First-principles data

| compound | symmetry | method | calculated VBM–CBM gap [eV] |
|---|---|---|---|
| HgMg2SeTe2 | I-4m2 | PBEsol+D3(BJ) | 1.0 |